PBEsol run on Ni5Pt3 in I-4m2 finished: total magnetic moment per atom = 0.6 μ_B/atom
r2SCAN run on Cr2Pd3Pt5 in Pm, ferromagnetically ordered finished: lattice parameter along the a axis = 6.171 angstrom, cell parameter along the b axis = 3.920 angstrom, unit cell dimension c = 6.171 angstrom, density ρ = 15.56 g/cc, average nearest-neighbor distance ⟨dNN⟩ = 2.741 angstrom, lattice parameter β (conventional cell) = 90.17 °
r2SCAN run on Ti3Sn in Pm-3m, +1.2% biaxial strain parallel to (110) finished: atomic volume = 18 Å3/atom
PBEsol run on Rh2Co8Ni in C2/m finished: density of states within about 0.4 eV of the Fermi energy = 1.254 states/eV per atom, spin polarization near EF = -41.16 %, largest atomic spin magnetic moment = 1.759 μB
SOGGA run on VPd5 in Cmmm, -2.4% biaxial strain parallel to (100) finished: density of states within about 0.2 eV of the Fermi energy = 0.981 states/eV per atom, spin polarization near EF = 8.78 %, largest atomic spin magnetic moment = 0.179 μB, strain energy per atom = 13.55 meV/atom, average in-plane normal stress (+ tensile, − compressive) = -6.827 GPa
PBEsol run on Co2Se3 in R-3 finished: largest atomic spin magnetic moment = 0.688 μB
HSE06+D3 run on Ga8TeSe4S3 in P3m1, external pressure of 2 GPa finished: volume change = -6.758 %
WC run on VCoGe in P4/nmm finished: atomic volume = 14 Å3/atom
r2SCAN run on Mg2HgCdSe4 in P3m1 finished: ΘD (elastic) = 194.2 K
r2SCAN run on Mg2ZrCu in I4/mmm finished: atomic volume = 19 Å3/atom
MACE-MPA-0 (machine-learned potential) run on K2TaNbO6 in R3m finished: atomic volume = 13 Å3/atom
r2SCAN run on Co3AgCu4 in Cm, +1.12% [100]/[010] shear strain finished: average nearest-neighbor distance ⟨dNN⟩ = 2.449 angstrom, minimum first-shell distance around Co = 2.346 angstrom, longest Co–X distance (X = first-shell neighbor) = 2.794 angstrom
r2SCAN run on Fr4K2ICl5 in P-3m1, external pressure of 4 GPa finished: atomic volume = 36 Å3/atom
HSE06 run on In2Sn3S3Te3 in R3m, on the lattice of In2Ge3S3Te3 finished: density of states within about 0.4 eV of the Fermi energy = 0.248 states/eV per atom
PBEsol run on HgZn4S2Te3 in Cm finished: atomic volume = 25 Å3/atom
HSE06 run on Li2HgSiSSe3 in P1, ordering with P1 symmetry, 50% of pairs unlike finished: atomic volume = 23 Å3/atom